PW91 predicts that Co3Fe (space group Pm-3m) has a density of states within about 0.2 eV of the Fermi energy of 1.025 states/eV per atom, an average Fermi velocity of 3.105 10⁵ m/s, a spin polarisation near the Fermi level of -65.33 % and a maximum atom-resolved spin moment of 2.622 μB.
DFT (PBEsol) predicts that Mo4N3 (space group I4/mmm) (at 4 GPa) has a density of states within about 0.2 eV of the Fermi energy of 0.874 states/eV per atom.
DFT-LDA gives CGe3Si3Sn (space group Cm) (-0.75% biaxial strain in the (010) plane) a density of states within about 0.2 eV of the Fermi energy of 0.177 states/eV per atom.
DFT (PBE) gives ordered In0.6Ga0.4Sb (space group R3m) (+1.5% biaxial strain in the (0001) plane) (remark: doubtful) a density of states within about 0.2 eV of the Fermi energy of 0.039 states/eV per atom.
RPBE gives a nanosheet of Br4LaNd (+3% biaxial strain in its plane) a density of states within about 0.2 eV of the Fermi energy of 0.286 states/eV per atom, a spin polarisation near the Fermi level of 59.62 % and a maximum atom-resolved spin moment of 4.105 μB.
PBE+D3(BJ) predicts that CdI2-type PtSe2 (-2.4% uniaxial strain along [1-100]) has a density of states within about 0.2 eV of the Fermi energy of 0.236 states/eV per atom, an E(ε) − E(0) of 4.832 meV per atom and a uniaxial stress (tension positive) of -3.168 GPa.
DFT (PBEsol) gives Ga2InN4Y (space group Pmmm) (remark: doubtful) a density of states within about 0.2 eV of the Fermi energy of 0.127 states/eV per atom.
WC gives hexagonal B2Ti a density of states within about 0.2 eV of the Fermi energy of 0.131 states/eV per atom.
DFT-LDA gives CoIrO6Sr2 (space group I4/m) a density of states within about 0.2 eV of the Fermi energy of 0.552 states/eV per atom, a spin polarisation near the Fermi level of -44.77 % and a maximum atom-resolved spin moment of 2.703 μB.
PBE+D3(BJ) predicts that ordered Ge0.5Si0.5AsCl (space group Pmm2) (remark: doubtful) has a density of states within about 0.2 eV of the Fermi energy of 0.473 states/eV per atom.
WC predicts that C4NbZr3 (space group R-3m) has a density of states within about 0.2 eV of the Fermi energy of 0.274 states/eV per atom.
DFT (PBEsol) predicts that CaLi4MgSi2 (space group R3m) (-2% biaxial strain in the (0001) plane) has a density of states within about 0.2 eV of the Fermi energy of 0.215 states/eV per atom, an E(ε) − E(0) of 3.474 meV per atom and an average in-plane stress (σ_xx + σ_yy)/2 (tensile > 0) of -1.496 GPa.
DFT-LDA gives ordered Mo0.5W0.5N (space group P-3m1) (-3.6% uniaxial strain along [0001]) a density of states within about 0.2 eV of the Fermi energy of 0.425 states/eV per atom and an average Fermi velocity of 7.259 10⁵ m/s.
r2SCAN meta-GGA predicts that AuCuSnBi (space group P3m1) (+2% biaxial strain in the (11-20) plane, other dimensions held) has a density of states within about 0.2 eV of the Fermi energy of 0.431 states/eV per atom, an average Fermi velocity of 8.297 10⁵ m/s, an E(ε) − E(0) of 9.603 meV per atom and an average in-plane stress (σ_xx + σ_yy)/2 (tensile > 0) of 3.274 GPa.
DFT-LDA predicts that Co6TaV (space group P-6m2) has a density of states within about 0.2 eV of the Fermi energy of 0.950 states/eV per atom.
vdW-DF-C09 gives AgCuSe (space group P4/nmm) (+1.5% uniaxial strain along [110], other dimensions held) (remark: doubtful) a density of states within about 0.2 eV of the Fermi energy of 0.085 states/eV per atom.